{"formula": "Pt₃Sn (111)/1L WSSe (S side down) contact", "xc": "r2SCAN+rVV10 with HSE06 band edges", "remark": "this method failed a lab check: a barrier's change between two contacts, against spectra", "Schottky barrier height for electrons [eV]": 0.819, "Schottky barrier height for holes [eV]": 1.11}
{"formula": "cadmium/indium phosphide (110)", "xc": "r2SCAN with HSE06 band edges", "remark": "this method failed a lab check: a barrier's change between two contacts on one III–V crystal; this method failed a lab check: a barrier's change between two nitrides or other such compounds on Si or Ge", "Schottky barrier height for electrons [eV]": 0.550, "Schottky barrier height for holes [eV]": 0.786}
{"formula": "hafnium (0001)/tetragonal zirconia-type hafnium oxide (101) stack", "xc": "r2SCAN+rVV10 with HSE06 band edges", "Schottky barrier height for electrons [eV]": 1.38, "measured": "Hf on HfO2: Schottky barrier for electrons = 2.15 eV (passive film grown on the metal, in electrolyte, internal photoemission)"}
{"formula": "Os(0001) on WO3(−101) (monoclinic tungsten trioxide structure)", "xc": "r2SCAN+rVV10 with HSE06 band edges", "Schottky barrier height for electrons [eV]": 0.0877}
{"formula": "Fd-3m LaRu2(110) on C2/m SrBi2O4(100)", "xc": "r2SCAN+rVV10 with HSE06 band edges", "remark": "this method failed a lab check: a barrier's change between two metals on one substrate", "Schottky barrier height for electrons [eV]": 0.386, "Schottky barrier height for holes [eV]": 3.15}
{"formula": "Sr on Si(110)", "xc": "r2SCAN with HSE06 band edges", "Schottky barrier height for electrons [eV]": 0.377, "Schottky barrier height for holes [eV]": 0.742}
{"formula": "P-3m1 PdTe2(0001) on Pm-3m BaSnO3(100)", "xc": "r2SCAN+rVV10 with HSE06 band edges", "remark": "this method failed a lab check: a barrier's change between two metals on one substrate", "Schottky barrier height for electrons [eV]": 0.761, "Schottky barrier height for holes [eV]": 1.82}
{"formula": "silver (100) [Fm-3m] on top of lanthanum oxybromide (001) [P4/nmm]", "xc": "r2SCAN+rVV10 with HSE06 band edges", "remark": "this method failed a lab check: a barrier's change between two metals on one substrate", "Schottky barrier height for electrons [eV]": 1.08, "Schottky barrier height for holes [eV]": 3.94}